Computed values

According to transition-state theory on r²SCAN+rVV10 (no better than guessing on published processes), the initial uptake of tricarbonyl(trimethylenemethane)ruthenium with no inhibitor on adsorbate-free Ru(0001) versus β-phase Si3N4(0001) with coverages of 6.0 OH nm⁻² and 6.0 NH nm⁻² (precursor pressure at the surface 10 Pa) (remark: this method missed its lab check on sticking probabilities; first steps on ideal surfaces, not a film's selectivity; the limits are for a further step that takes 1 s or no time; the slab has a lower form; this approach missed its lab check on selectivity; uptake on Ru(0001) may be too high; uptake on hydroxylated Si3N4 may be too low) has a lower limit of log10 of the uptake rate on Ru(0001) over that on hydroxylated Si3N4 at 350 °C of 11.5 and an upper bound of log10 of the Ru(0001)-to-hydroxylated-Si3N4 uptake-rate ratio at 350 °C of 13.9.